BaRhAgAs2 in I-4m2; DFT (PBEsol); V/N: 21.5 Å3/atom
SnPtS2Se2 in No. 156, +2.25% shear strain between [11-20] and [0001]; PBE0@PBE (remark: doubtful); calculated direct band gap: 2.204 eV
PrV3Cr in No. 57; DFT (PBE); formation energy from the elements: 0.45 eV atom⁻¹
In4P3As in No. 8, +1% biaxial strain in the (010) plane; DFT (PBEsol); lattice parameter a: 14.05 Å; b-axis lattice constant: 4.168 Å; c: 7.333 Å; density: 4.927 g cm⁻³; mean nearest-neighbor separation: 2.567 Å; shortest center-to-vertex distance in the In coordination polyhedron: 2.553 Å